Task: estimate the r²SCAN shifted to the HSE06 gap result for BaF2 (space group P-62m).
Answer: onset of direct absorption at 1 per μm 8.58 eV, theoretical onset above band gap 0.17 eV, onset of direct absorption at 10 per μm 9.84 eV, direct absorption at 589 nm 0.00 per μm and efficiency of an ideal solar cell 0.5 μm thick by direct absorption 0.0 %

Q: What does DFT-r2SCAN give for GeLa<sub>2</sub>Ru<sub>2</sub> (space group C2/c, No. 15)?
A: The nearest neighbours (Ru–Ge) is 2.59 Å and the nearest neighbours (La–Ru) is 2.93 Å.

Task: estimate the DFT-HSE06 result for As<sub>2</sub>PY<sub>3</sub> (space group Fddd, No. 70).
Answer: theoretical band gap 0.00 eV

Task: estimate the r²SCAN+rVV10 result for AgCl<sub>6</sub>ThTl (space group P-31c, No. 163).
Answer: nearest neighbours (Th–Cl) 2.70 Å, nearest neighbours (Ag–Cl) 2.74 Å and nearest neighbours (Tl–Cl) 3.14 Å

Q: What does DFT-r2SCAN give for Bi3(Se2O5)(SeO3)3F (space group P21)?
A: The mean Bader basin volume (Bi) is 17.8 Å³, the mean Bader basin volume (Se) is 16.5 Å³, the mean Bader basin volume (O) is 15.3 Å³ and the mean Bader basin volume (F) is 15.2 Å³.

Task: estimate the DFT-r2SCAN result for AgCa<sub>2</sub>Ga<sub>3</sub>Pd<sub>4</sub> (space group P-4m2, No. 115) (remark: metallic, and in good metals electrons carry most of the heat).
Answer: bulk over shear modulus 4.29, longitudinal sound speed 4.14 km/s, transverse sound speed 1.75 km/s, mean sound speed 1.98 km/s, Debye temperature 221 K and minimum lattice thermal conductivity 0.60 W/(m K)

Task: estimate the DFT-r2SCAN result for Cu<sub>2</sub>NiZn<sub>3</sub> (space group P4/mmm, No. 123).
Answer: site moments (Ni) 0.14 μB

Q: What does DFT-r2SCAN give for TlSc(SO4)2 (space group C2/m)?
A: The electron density of states mass is 8.8 m_e, the effective density of conduction states at 300 K is 6.5e+20 per cm³, the distance to the next conduction band is 0.10 eV, the hole mass is 5.2 m_e, the hole density of states mass is 10 m_e and the effective density of valence states at 300 K is 7.9e+20 per cm³.